Formula  Symmetry  System  Theory  Result
GaCe3  Pm-3m  under an applied pressure of 0.5 GPa  PBE+SOC  density of states within about 0.2 eV of the Fermi energy 2.839 states/eV per atom; Fermi-surface average of v_F 1.416 10⁵ m/s
Al2Sc4YN7  I4mm  (100) plane strained biaxially by -0.8%  SevenNet-l3i5 (machine-learned potential)  cell volume per atom 11.3 Å3/atom
SiGeO4  I-4m2  -  PBE  cell volume per atom 9.8 Å3/atom
ScBiO3  R3c  -  HSEsol  calculated E_gap 4.15 eV
Sn3SSeTe  I4mm  (100) plane strained biaxially by -1%  PBEsol  cell parameter along the c axis 17.96 Å; crystallographic density D_x 6.096 g/cm³; average nearest-neighbor distance 2.841 Å; minimum distance from Se to its nearest neighbors 2.833 Å; longest Se bond length in the first coordination shell 3.253 Å; (100) out-of-plane strain 0.764 %
Nb3W2Si3  P63/mcm  on the lattice of Zr3W2Si3  PBE  density of states within about 0.4 eV of the Fermi energy 0.779 states/eV per atom
CuI  -  freestanding sheet  PBEsol+D3(BJ)  calculated E_gap 2.09 eV
PbLa2S4  I-42d  (110) plane strained biaxially by -2.4%  PBE0@PBE  calculated minimum direct energy gap 4.003 eV